First-principles data

Calculations on Cs2NaLaP2 (P-4m2) with r2SCAN meta-GGA yield a net magnetization of 0.00 μB/atom.
Calculations on MnP-type molybdenum monoarsenide with r²SCAN+rVV10 yield a formation enthalpy of -0.29 eV/atom.
Calculations on RuNiAs (No. 129) with GGA-PBE yield a site magnetic moment (max.) of 0.50 μB, a J_s of 0.23 T, an absolute DOS spin polarization at E_F of 69 % and an energy by which FM order is favored over the best competing order of 13 meV per magnetic atom.
Calculations on AgNaRb2Se2 (No. 187) with r²SCAN+rVV10 yield a density ρ of 4.27 g/cm³, an energy above the convex hull of competing phases of 52 meV per atom and a cohesive energy (E_coh) of 2.90 eV/atom.